PbMg2Se2Te in #36 was studied in r²SCAN, where its ΔE_f equals -1.0 eV atom⁻¹.
NiAg2Ir in #139 was studied in PET-OMat-S (machine-learned potential), where its ΔE_f equals 0.5 eV atom⁻¹.
Within r²SCAN, Ta2Se3 in #11 (uniaxially strained by +1.5% along [100], zero transverse strain) is found to have a N(E) within ~0.2 eV of E_F of 0.399 states/eV per atom.
Within LDA, MgGe2 in R-3m is found to have a calculated band gap E_g of 0.0 eV.
Within TASK, LiYBaTe3 in #11 (remark: doubtful) is found to have a hole eff. mass (directional harmonic avg.) of 0.678 mₑ.
Within PBEsol, CuHg7 in #65 is found to have a density ρ of 14.32 g cm⁻³, a cell length a of 8.041 Å, a lattice parameter b of 14.62 Å, a unit-cell edge length c of 2.895 Å and an avg. NN distance at the Hg site (12 neighbors) of 3.159 Å.
Within PBEsol+DMFT, NiCoMn5 in #160 is found to have a calculated band gap E_g of 0.0 eV.
Within HSE06, Al23V4 in #194 is found to have a calculated band gap E_g of 0.0 eV.
Within PBEsol, Cu4AgPt3 in #25 (-3% [010] uniaxial strain) (remark: doubtful) is found to have an E(ε) − E(0) of 2.456 meV/atom.
Within PBEsol, Fe2Ba3GeO9 in #164 (keeping the Ba3Fe2SnO9 lattice) is found to have a net spin moment of 0.5 μB per atom.
Within HSE06+D3(BJ), ZrTaSnS6 in Cm is found to have a N(E) within ~0.2 eV of E_F of 0.161 states/eV per atom.
Within r²SCAN, chromium sesquioxide (Cr2O3) in #71 (parallel magnetic moments) is found to have a maximum spin magnetic moment on a single atom of 2.431 μ_B. In experiments on Cr2O3 (corundum, R-3c), the ordered moment is 2.76 μB (for Cr).
Within r2SCAN+SOC, PoSe3 in Im-3m is found to have a N(E) within ~0.2 eV of E_F of 0.516 states/eV per atom and an average v_F of 11.48 10⁵ m/s.
Within r²SCAN, CdCu2GeTe4 in #40 is found to have a ΔE_f of -0.2 eV atom⁻¹.
CuNpPO in #129 (uniaxially strained by +2.4% along [001], zero transverse strain) was studied in HSE06, where its calculated band gap E_g equals 0.0 eV.
Within HSE06, MnMg6As2 in #143 is found to have a net spin moment of 0.5 μB per atom.